Calculated properties

[r²SCAN] amorphous SiO2/Mo3La interface (remark: a learned potential made the glass): W_sep (unrelaxed) = 1.831 J/m^2
[r²SCAN] amorphous SiO2/Lu3Sn interface (remark: a learned potential made the glass): W_sep (unrelaxed) = 2.121 J/m^2
[r²SCAN] amorphous SiO2/CoW interface (remark: a learned potential made the glass): W_sep (unrelaxed) = 1.361 J/m^2
[r²SCAN] amorphous SiO2/CrTi interface (remark: a learned potential made the glass): W_sep (unrelaxed) = 2.680 J/m^2